DFT results

Task: estimate the r2SCAN+rVV10//rev-vdW-DF2 result for the dissociation of adsorbed SiI₂CH₂CHCH₂ into adsorbed CH₂CHCH₂ and SiI₂ on Ni/Si-terminated NiSi(010) (lattice parameters b < a < c) (remark: the same calculation in rev-vdW-DF2 missed its lab check; further bonds break past the saddle).
Answer: activation energy from the adsorbed reactant 1.69 eV

Task: estimate the PBEsol on HSE06 geometries result for Y on Hf's site next to interstitial H in HfO2 (space group Pca21) (charge -1, spin 1/2, about C1 symmetry, nucleus: O with 2 Hf at 2.01 to 2.04 Å and 1 Y at 2.29 Å, 2.37 Å from the atom with the most spin) (remark: this charge is never the stable one; the electron may be partly the host's own).
Answer: isotropic part of the ¹⁷O hyperfine tensor -11.1 MHz, anisotropic ¹⁷O hyperfine coupling constant b (A∥ = a + 2b) -6.67 MHz, ¹⁷O quadrupole coupling constant 0.96 MHz and N↑ − N↓ in the atom's Voronoi cell 0.044 electrons

Q: What does B3LYP-D4/C-PCM give for the intermediate in the aqueous cleavage of the Si-C bond of Si(OH)F2-CH2SiH3 (a cluster model of SiC or SiCO) by H3PO4 (3 further explicit waters, etchant at 1 mol/L, associative path; at this point: adduct)?
A: The Si–C(leaving group) distance is 1.860 Å.

Task: estimate the r2SCAN with a full core hole result for an O atom (neighbours Zn at 1.95 Å (which has 4 O), Ga at 1.95 Å (5 O), Ga at 2.02 Å (5 O), Zn at 2.03 Å (4 O)) in amorphous oxide with a metal composition of In:Ga:Zn = 1:2:1 (pristine structure from quench run 8, 1 eV line broadening, absolute energy scale set by the measured peak of ZnO) (remark: not checked against measurements; a learned potential made the glass).
Answer: absolute height of the 1st of 4 peaks in the oxygen K-edge absorption spectrum 1.42 Mb, O K-edge XAS peak cross-section (peak 2 of 4) 1.16 Mb, photoabsorption cross-section σ at the 3rd of 4 O K-edge peaks 0.57 Mb and cross section at the 4th of 4 maxima in the O K-edge XANES 0.44 Mb

Task: estimate the r2SCAN+rVV10 result for Al-site Ru (Ru_{Al}) in tetragonal Al₂SbAs (space group P4̄m2, #115) (atomically ordered alloy).
Answer: r_min(Ru–As), charge state q = +1 2.41 Å, Ru off-site displacement, q = +1 0.10 Å, r_min(Ru–As), charge state q = 0 2.42 Å and Ru off-site displacement, q = 0 0.20 Å

Q: What does DD-PBE0 on HSE06 geometries give for the Si-N pair (Si_{Al}–N_{O}) in sapphire (alumina) (defect charge -1, electron spin 1/2, point symmetry ~C1) (remark: this charge is never the stable one)?
A: The total aluminum spin population is 0.03 electrons, the total nitrogen spin population is 0.04 electrons, the total oxygen spin population is 0.39 electrons and the total silicon spin population is 0.54 electrons.

Task: estimate the HSE06 hybrid DFT result for the Cu-Sn pair (Cuᵢ–Sn_{Si}) in c-silicon (charge state 0, total spin 1/2, approximate point group C2v) (remark: probably depends on the cell's size).
Answer: total copper spin population 0.10 electrons, total silicon spin population 0.89 electrons and total tin spin population 0.01 electrons

Task: estimate the HSE06 on r2SCAN geometries result for an O atom (bonded to 4 Zn; 3.17 Å from the defect) at an O vacancy (charge 0; the missing O was bonded to 1 Ga and 3 Zn; nearest metals Zn at 1.4 Å, Zn at 1.8 Å, Zn at 1.9 Å, Ga at 3.0 Å and Zn at 3.4 Å) in a-Ga-Zn-O (cation ratio Ga:Zn = 1:5) (remark: such values missed their lab check; a learned potential made the glass; includes a lasting rearrangement of the glass).
Answer: NQCC C_Q for ¹⁷O -1.53 MHz

Q: What does HSE06-D3(BJ)//r2SCAN+rVV10 give for the reaction Zr* + NMe3(g) → Zr(NMe3)* at the added Zr atom (originally bonded to 6 F) on β-ZrF₄(100) with one additional formula unit of ZrF₄ (1.54 nm² supercell) (remark: not checked against measurements)?
A: The energy change on ligand uptake is -1.45 eV.

Q: What does rev-vdW-DF2 give for Al₂Te₃ bilayer of the α-In₂Se₃ type, fourfold faces on the outside, going from AbBcA BaCcB to AbBcA CbAaC stacking by sliding (bottom-up stacking notation, uppercase anions) (remark: not checked against measurements; sensitive to the choice of valence shells)?
A: The shear domain wall energy (Frenkel-Kontorova model) is 0.745 eV/nm, the tensile domain-wall energy per unit length in the FK model is 1.302 eV/nm and the width of a tensile stacking boundary according to the Frenkel-Kontorova model is 6.64 nm.

Q: What does rev-vdW-DF2 give for OH adsorbed on Br-precovered Mo(321) with 6.3 Br atoms per nm² (supercell area of 1.11 nm²)?
A: The sum of net atomic Bader charges over the adsorbate is -0.57 e, the adsorption-induced work function change is -0.11 eV and the highest adsorbate normal-mode frequency (harmonic approximation) is 3625 cm-1.

Q: What does DFT (PBEsol) give for Cu at the symmetric Σ9 (114)[11̄0] tilt GB in Ir (fcc) (areal solute density 0.8 atoms/nm²) (remark: the same calculation in r2SCAN missed its lab check; a lower structure may exist)?
A: The segregation energy at the most favorable segregation site, referenced to the lowest-energy bulk Ir site (negative means segregation is favorable) is -0.49 eV.

Task: estimate the ωB97X-D3(BJ) result for gaseous Zr(OMe)3(OSiMe3)⁺ (doublet, cation of: trimethoxo(trimethylsiloxo)zirconium).
Answer: Hirshfeld charge on Zr 0.92 e, algebraically smallest sum of Hirshfeld atomic charges over one CH₃O ligand -0.16 e, maximum Hirshfeld group charge q(OMe) of an individual methoxo ligand -0.14 e, Hirshfeld q(OSiMe3) 0.53 e, Hirshfeld ρ_s(Zr) 0.00 and net Hirshfeld spin per methoxy fragment 0

Q: What does PBEsol ΔSCF on r2SCAN geometries give for a zinc–selenium divacancy (V_{Zn}–V_{Se}) in cubic zinc selenide (charge -2, atom: Se with 3 Zn at 2.38 to 2.39 Å, 2.3 Å from the defect) (remark: such values missed their lab check, which had only other elements)?
A: The E_B(Se 3d) − E_B(Se 3d, perfect crystal) is -1.25 eV.

Q: What does PBEsol on HSE06 geometries give for interstitial O (charge -2; 0.8 Å into the amorphous InGa3Zn2O8 from the interface; nearest its centre are O at 0.0 Å, Al at 1.8 Å and Ga at 2.0 Å) in a stack of amorphous Al₂O₃ on an amorphous InGa₃Zn₂O₈ substrate (remark: atoms' shifts narrowly missed their lab check; one small model of the interface; includes a wider rearrangement of the stack; atoms move off their sites)?
A: The initial-state O 1s BE shift due to the defect for the atom with the higher of 2 distinct values 2.8 Å from its center is -0.22 eV, the initial-state ΔBE(O 1s) due to the defect (single atom, lower ΔBE of 2 site types 2.9 Å from defect center) is -0.95 eV, the initial-state O 1s BE shift due to the defect for the atom with the higher of 2 distinct values 2.9 Å from its center is -0.31 eV, the defect-induced initial-state Ga 2p CLS of a single atom at 3.0 Å from the centre of the defect is -0.50 eV, the defect-induced initial-state Al 2p CLS of a single atom at 3.0 Å from the centre of the defect is -0.32 eV and the initial-state ΔBE(O 1s) due to the defect (single atom, lower ΔBE of 2 site types 3.0 Å from defect center) is -0.51 eV.

Task: estimate the DD-r2SCAN result for the Zr-Al pair (Zr_{Si}–Al_{Si}) in quartz (silica) (space group P3₂21, #154) (net spin moment: 2 μB for charge +1, 1 μB for charge 0, metastable defect configuration for charge 0) (remark: it has rearranged away from the named sites; the same atoms are lower as another defect; such values missed their lab check).
Answer: E_em for electron capture at q = +1 (vertical, if radiative) 5.78 eV, E_abs for electron photoemission to the conduction band from q = 0 (vertical) 10.24 eV, vertical emission energy for radiative hole capture at charge state 0 0.34 eV and E_abs for hole photoemission to the valence band from q = +1 (vertical) 4.80 eV

Q: What does LAK on r2SCAN geometries give for an O atom (bonded to 1 Ga and 3 Zn; 2.59 Å from the defect) at interstitial H (charge +1; as a hydroxyl; nearest metals Zn at 2.3 Å, Zn at 2.4 Å, Ga at 2.6 Å, Zn at 2.7 Å and Zn at 3.1 Å) in a-Ga-Zn-O (cation ratio Ga:Zn = 1:2) (remark: such values missed their lab check; a learned potential made the glass; includes a lasting rearrangement of the glass; the sign means little, as η is near 1)?
A: The NQCC C_Q for ¹⁷O is 2.47 MHz.

Task: estimate the r2SCAN+rVV10 result for WS2 (space group P63/mmc) (2H polytype, in tension along [10-10], other stresses relaxed).
Answer: small-strain Young's modulus 242 GPa

Task: estimate the BEEF-vdW on rescaled rev-vdW-DF2 geometries result for Ni-terminated δ-Ni₂Si(100) with Nb substituted for one Ni atom 0.7 Å below the surface (indexed with b < a < c) (remark: the same calculation in rev-vdW-DF2 missed its lab check on pure metals; the clean slab may be magnetic; a host atom moved far off its site).
Answer: Nb-for-Ni substitutional energy E_subst (reference states: pure solid Nb, pure ferromagnetic solid Ni) 1.41 eV

Task: estimate the harmonic transition-state theory on r2SCAN+rVV10//rev-vdW-DF2 result for AlF₃* → AlF₂* + F* on Rh(100) (remark: the same calculation in rev-vdW-DF2 missed its lab check on barriers).
Answer: base-10 logarithm of the forward reaction rate constant in s⁻¹ at 200 °C 3.6, base-10 logarithm of the forward reaction rate constant in s⁻¹ at 300 °C 5.2, base-10 logarithm of the forward reaction rate constant in s⁻¹ at 400 °C 6.3, base-10 logarithm of the per-site reverse rate constant in s⁻¹ at 300 °C and unit coverages 11.0 and log10 of the reaction probability per incident gas molecule at 300 °C 0.0

Q: What does PBEsol ΔSCF on HSE06 geometries give for an Al atom (bonded to 5 O at 1.74 to 1.90 Å; 2.5 Å from the defect's centre; 4.8 Å into the amorphous Al2O3 from the interface) at an O vacancy (charge +2; 3.7 Å into the amorphous Al2O3 from the interface) in a stack of amorphous Al2O3 on amorphous SiO2 (remark: atoms' shifts narrowly missed their lab check; one small model of the interface; includes a wider rearrangement of the stack; the frozen core made Al's shifts 12% off in test molecules)?
A: The Al 2p core-level shift (CLS) referenced to the same atom in the defect-free cell is 1.65 eV, the Al 2p binding-energy shift excluding final-state screening, vs. the same atom with no defect is 1.74 eV and the final-state component of the Al 2p CLS vs. the same atom in the defect-free cell is -0.09 eV.

Task: estimate the RPBE//r2SCAN+rVV10 result for the reaction CH3* + H* → CH4(g) (recombinative desorption) at the two atoms of one dimer (C-CH3 and C-H) on otherwise H-covered diamond(001)-2×1 (1.01 nm² cell) (remark: not checked against measurements).
Answer: overall reaction energy, products separated 2.15 eV, reaction energy, final state = products on the surface before desorption 2.21 eV and ΔE_des of the gaseous product -0.06 eV

Task: estimate the r2SCAN ΔSCF on r2SCAN+rVV10 geometries result for a W atom (in F6W; bonded to 6 F, and to O of the surface) of reacted WF6 (turned into F6OW (with O from the slab, on Al)) on AlN(101̄0) with one OH on each surface Al atom and one H on each surface N atom (at a coverage of 1.08/nm²) (remark: not checked against measurements; the surface is metastable, as it has a lower form; other products may be lower; less sure for a transition metal in a compound).
Answer: initial-state W 4f7/2 chemical shift referenced to W bonded to 6 F atoms in the free WF₆ molecule -2.13 eV

Task: estimate the ωB97M-V/SMD//B3LYP-D4 with no outer waters result for the conversion of [Zr(OH)₂(H₂O)₆]²⁺ to [Zr(C₆H₄NO₂)(OH)(H₂O)₅]²⁺ in water with uptake of one C₆H₅NO₂ and loss of 2 H₂O (ligand, in any protonation state: picolinate) (remark: not checked against measurements, and ωB97M-V/SMD's mean absolute error on binding constants is 9.3 log units).
Answer: log_10 K (25 °C) 5.8 and Δ_rG° at 25 °C -33.3 kJ/mol